Simulation summary

MoMnFeGa [F-43m], substitutional Sn impurity at the Ga site, 1 in every 8 substituted / r2SCAN / electronic density of states near the Fermi level (within about 0.4 eV): 0.361 states/eV per atom
Sc$_3$AuGa$_2$ [P4/mmm] / r2SCAN / mean atomic volume: 19.0 Å³ per atom